Simulation summary

formula; space group; method; result
(NH4)2NaAlF6; Fm-3m; r2SCAN; "volumetric mass density 2.27 g/cm³; formation energy with respect to competing phases -4 meV/atom; cohesion energy 3.97 eV/atom"
Rh6CaGeAs3; P-6m2; r2SCAN; "volumetric mass density 9.32 g/cm³; formation energy with respect to competing phases -16 meV/atom; cohesion energy 5.03 eV/atom; N(E_F) 0.44 per eV per atom"